{"compound": "gas-phase ion-pair formation e⁻ + TiCpCl3 → TiCl3⁻ + Cp⁺ + e⁻", "method": "ωB97M-V//ωB97X-D3(BJ)", "remark": "not checked against measurements", "reaction threshold energy from thermochemistry at 0 K [eV]": 9.09}
{"compound": "amorphous Al2O3 with 7.2 F per nm²", "system": "C atom (in C2H6Al; bonded to 3 H and Al; one of 2 alike) of reacted AlMe3 (split into C2H6Al (on F) and CH3 (on Al)), coverage 0.90 per nm²", "method": "r²SCAN+rVV10", "remark": "one small patch, and a learned potential made the glass; the surface is metastable, as it has a lower form; other products may be lower", "minimum C–H bond length [Å]": 1.09, "maximum C–H bond length [Å]": 1.10, "r(C-Al) [Å]": 1.94, "height relative to the topmost heavy atom of the surface before adsorption [Å]": -0.1}
{"compound": "[Ta(HCO3)(OH)4(H2O)] (solvent: water)", "system": "distorted octahedral, singlet, ligand bound by 1 O, protonated at O; ligand, in any protonation state: carbonate", "method": "ωB97M-V/SMD//B3LYP-D4 with no outer waters", "Wiberg bond index (WBI) for Ta–O(ligand)": 0.58, "smallest Ta–O(hydroxide) Wiberg bond index (WBI)": 0.70, "highest Wiberg bond index (WBI) between Ta and a hydroxide ligand": 0.95, "Ta–O(H2O) WBI": 0.29}
{"compound": "WOI3", "space_group": "Pnnm", "method": "r²SCAN+rVV10//rev-vdW-DF2", "remark": "open d shells are described poorly without a U; only collinear orders in a small cell were searched", "total magnetization per formula unit [μ_B]": 0.00, "largest atomic magnetic moment [μ_B]": 0.77}
{"compound": "polar dissociation of an isolated AsFBr2 molecule to AsFBr⁺ and Br⁻ by electron impact", "method": "r²SCAN-D4//ωB97X-D3(BJ)", "remark": "not checked against measurements", "reaction threshold energy from thermochemistry at 0 K [eV]": 8.15}
{"compound": "amorphous In-Ga mixed oxide with a molar In-to-Ga ratio of 3:1", "system": "O atom (bonded to 3 In at 2.07 to 2.11 Å), defect-free, melt-quenched sample 4", "method": "r²SCAN", "remark": "such values missed their lab check; a learned potential made the glass", "nuclear quadrupole coupling constant C_Q of ¹⁷O [MHz]": 5.38, "EFG asymmetry parameter η": 0.25}
{"compound": "gaseous SiH(SiH3)2⁺", "system": "singlet, cation of: hydridobis(silyl)silicon", "method": "ωB97X-D3(BJ)", "vibrational zero-point energy [eV]": 1.579}
{"compound": "gas-phase reaction Mg(acac)2(NMe3) → Mg(acac)2 + NMe3", "system": "acac: acetylacetonato", "method": "a collision-limit estimate on PBE0-D3(BJ)", "remark": "not checked against measurements", "upper-limit estimate of log10(k_∞ / s⁻¹) at T = 200 °C": 11.4, "upper-limit estimate of log10(k_∞ / s⁻¹) at T = 300 °C": 12.6}
{"compound": "short-circuited Al/BaTiO3/Al heterostructure (tetragonal P4mm film, all layers (001)-oriented)", "system": "16 cation planes thick, ending in TiO2 below and BaO above, fcc Al strained to fit the film, abrupt single-domain model, polarized away from the top interface", "method": "r²SCAN+rVV10", "remark": "not checked against measurements; an electrode reconstructed; carriers spilled into the film in r2SCAN+rVV10, so barriers and fields reflect a pinned band edge, not the interface", "normalized out-of-plane polarization P/P_bulk in the middle of the film [%]": 83}
{"compound": "osmium (Os)", "space_group": "P63/mmc, #194", "system": "free-standing 0.95 nm diameter [10-10] nanowire, periodic cell of 24 atoms, current parallel to the wire, at 300 K", "method": "PBEsol + non-self-consistent spin-orbit coupling on rescaled r²SCAN geometries", "remark": "not checked against measurements; functionals differ widely on its moments; run without spin, though it may be magnetic", "ballistic Landauer conductance [G₀]": 5.28, "ballistic conductance per unit area [×10¹⁵ S/m²]": 0.580, "ballistic conductance per unit area normalised by its bulk value": 0.531, "ratio of electrical conductivity to that of the bulk for a common constant relaxation time": 0.111}
{"compound": "α-quartz SiO2", "space_group": "P3221", "system": "C on O's site, charge +1, spin 1/2, about C1 symmetry, nucleus: Si with 4 O at 1.59 to 1.64 Å, 4.24 Å from the atom with the most spin", "method": "r²SCAN on HSE06 geometries", "remark": "this charge is never the stable one", "net unpaired spin inside the atomic Voronoi polyhedron [electrons]": 0.003}
{"compound": "amorphous InGaZnO4 of low density (5.24 g/cm³)", "system": "O atom (bonded to 1 In, 1 Ga and 1 Zn; 2.49 Å from the defect) at an O vacancy (charge 0; the missing O was bonded to 1 In, 1 Ga and 1 Zn; nearest metals Zn at 1.7 Å, In at 1.7 Å, Ga at 2.8 Å, In at 3.1 Å and Ga at 3.3 Å)", "method": "LAK on r²SCAN geometries", "remark": "such values missed their lab check; a learned potential made the glass", "nuclear quadrupole coupling constant C_Q of ¹⁷O [MHz]": 3.14}